bare Ta(110), F atom (bonded to 2 Ta of the surface) of reacted NF3 (split into N (on Ta) and 3 × F (on Ta)), coverage 0.81 per nm² by PBEsol ΔSCF on r2SCAN+rVV10 geometries (remark: not checked against measurements; other products may be lower) → F 1s BE shift (after adding the work function of the surface without adsorbates, reference: F attached to N in NF3 vapor) -5.07 eV
GaN capped with Si3N4 on its polar surfaces, Ga atom (bonded to 4 N at 1.84 to 2.03 Å; 1.8 Å from the defect's centre; 1.3 Å into the GaN from the interface at the N face (000-1) of GaN) at an N dangling bond (backed by three Ga) (charge -1; 0.8 Å into the GaN from the interface at the N face (000-1) of GaN) in a stack by PBEsol ΔSCF on HSE06 geometries (remark: atoms' shifts narrowly missed their lab check; one small model of the interface) → change in the same atom's Ga 2p binding energy on introducing the defect -0.93 eV, Ga 2p binding-energy shift excluding final-state screening, vs. the same atom with no defect -0.90 eV, contribution of final-state screening to the gallium 2p XPS shift compared with the same atom without the defect -0.03 eV